When C5H14ClN3 (P21/c) is calculated with HSE06+D3, the shortest distance from Cl to its first shell of neighbours is 2.178 Å.

When Pb2HgS2Cl2 (C2/m) is calculated with HSE06, the shortest distance from Cl to its first shell of neighbours is 2.972 Å and the longest distance from Cl to its first shell of neighbours is 3.746 Å.